DFT results

Task: estimate the DFT-r2SCAN result for Re<sub>Ga</sub> in alpha-GaN (total magnetic moment 2 μB for q = +2 and 1 μB for q = +1) (remark: from an extrapolated curve; such barriers missed their lab check, and real ones can be far lower).
Answer: height of the crossing point above the initial-state minimum in the configuration coordinate diagram, electron capture at q = +2 0.04 eV

Task: estimate the transition-state theory on r2SCAN+rVV10 result for the reaction [CHO2]* + Ru(EtCp)2 → EtCp* + [CHO2]Ru(EtCp) (Ru(EtCp)2 = bis(ethylcyclopentadienyl)ruthenium) at a full inhibitor layer of HCOOH (bound by HCOOH + OH* → CHO2* + H2O; 4.1 per nm²) on amorphous SiO2 with 4.1 OH per nm² (1.45 nm² cell, gas at 10 Pa) (remark: not checked against measurements; one patch of a glass that a learned potential made; the slab has a lower form; with estimated vibrations).
Answer: −k<sub>B</sub> d ln k<sub>des</sub>/d(1/T) of the gaseous product at 250 °C 1.07 eV, log10 of the pre-exponential factor for product desorption in s⁻¹ at 250 °C 19.0 and log10 k<sub>des</sub> (k<sub>des</sub> in s⁻¹) for the gaseous product at 250 °C 8.7

Task: estimate the ωB97M(2)//PBE0-D3(BJ) result for the gas-phase reaction Cu(Me-amd) → Cu + Me-amd (Me-amd: N,N'-dimethylacetamidinate) (remark: not checked against measurements).
Answer: enthalpy of reaction at 298 K 272.9 kJ/mol

Q: What does scalar-relativistic r2SCAN give for the magnesium–palladium neutral-atom pair in isolation (lowest state found, E(AB) − E(A) − E(B)) (remark: not checked against measurements)?
A: The interaction energy at a separation of 0.5 Å is 1062.8 eV, the interaction energy at a separation of 0.6 Å is 602.7 eV, the interaction energy at a separation of 0.7 Å is 362.2 eV, the interaction energy at a separation of 0.8 Å is 227.1 eV, the interaction energy at a separation of 0.9 Å is 145.4 eV and the interaction energy at a separation of 1 Å is 92.96 eV.